First-principles data

trigonal CsSc2S3(01-12) (P-3m1, #164)
functional: LDA
work function Φ: 2.9 eV

orthorhombic Hf3TiPo2(001) (Pmma, #51)
functional: r2SCAN+D4
work function Φ: 3.6 eV

trigonal UHf2C3(01-12) (P-3m1, #164)
functional: r2SCAN
work function Φ: 2.9 eV

tetragonal Co2Rh(103) (I4/mmm, #139)
functional: r2SCAN
work function Φ: 4.8 eV

orthorhombic Sr3CuZn2Si3(312) (Cmcm, #63)
functional: LDA
work function Φ: 3.6 eV

rhombohedral Cu3Zr8N12(0001) (R-3m, #166)
functional: PBEsol
work function Φ: 5.4 eV

orthorhombic ScNiP(101) (Pnma, #62), non-spin-polarized
functional: r2SCAN
work function Φ: 3.1 eV

rhombohedral In3Hf6N4(0001) (R3m, #160)
functional: r2SCAN
work function Φ: 4.0 eV

tetragonal FeGa(201) (P4/mmm, #123)
functional: r2SCAN
work function Φ: 4.3 eV

orthorhombic Co2FeSi(130) (Cmcm, #63)
functional: r2SCAN
work function Φ: 4.0 eV

hexagonal TaMo3N6(11-20) (P6_3/mcm, #193)
functional: r2SCAN
work function Φ: 4.1 eV

rhombohedral ScNi4As2(0001) (R-3m, #166), non-spin-polarized
functional: r2SCAN
work function Φ: 4.4 eV